Computed values

formula, theory, remark, E_seg relative to the same defect in bulk IrAl (negative = bound) [eV]
vacancy-mediated diffusion of substitutional W paired with a vacancy on the Al sublattice along the Σ3 (112)[1-10] symmetric tilt boundary of CsCl-type IrAl, RPBE, not checked against measurements; may depend on the cell's width; not relaxed in its magnetic state, -0.68